When one NH3 molecule in normal-density SiO₂ continuous random network generated by bond switching (closest guest–host pair H···O at 1.79 Å, in one cell's bottleneck, bounded by a ring of 7 Si plus 7 O and centred 1.94 Å from the nearest atom of the glass without the guest) is calculated with r²SCAN+rVV10 (remark: the glass is a bond-switching model), the length of the hop over the barrier is 2.9 Å, the largest net move of an atom of the glass in the hop over the barrier is 0.5 Å, the barrier of that single hop from its shallower side (at coarser settings) is 0.05 eV and the barrier of that single hop from its deeper side (at coarser settings) is 0.42 eV.